compound & symmetry & theory & electron MFP at room temperature from r²SCAN [nm] \\
\hline
lanthanum technetium silicide (LaTc$_2$Si$_2$) & Imma, no. 74 & phonons alone in r2SCAN, at 300 K & 6.6 \\
intermetallic Sc$_6$Ni$_2$Al & Immm, no. 71 & phonons alone in r2SCAN, at 300 K & 1.9 \\